Computed values

r2SCAN+SOC gives CuRh2Hf in P4/mmm a volume of 15 Å3/atom.